DFT results

r²SCAN+rVV10 run on Cs2S2O3·H2O (C2/m, #12) finished: ΔHf = -1.5 eV atom⁻¹
r²SCAN+rVV10 run on CsLaTe2 (R-3m, #166) finished: mass density = 5.10 g/cc, energy relative to competing phases = -110 meV/atom, cohesion energy = 4.26 eV atom⁻¹